Calculated properties

We ran LDA on FeCl2 (R-3m, No. 166) and found that its DOS near E_F (about ±0.2 eV) is 0.828 states/eV per atom, its Fermi-surface average of v_F is 1.390 10⁵ m/s, its degree of spin polarisation around E_F is -100 % and its maximum site-projected spin moment is 3.387 Bohr magnetons. Measurements on it find an ordered moment of 4.2 μB (for Fe, 4.2 K).
When a (001) film of YNi (about 11 Å thick, with Al for the outermost Ni) is calculated with PBEsol, the work function Φ is 3.52 eV.